Crystal & Symmetry & Functional & Remark & E_mix (ref. KCd2InSe4 and KCd2InTe4, both I-42m) [meV atom⁻¹] \\
\hline
KCd2InTe2Se2 & Fmm2 & DFT-PBEsol & doubtful: the cell and its end members may not have kept one structure & -8.241 \\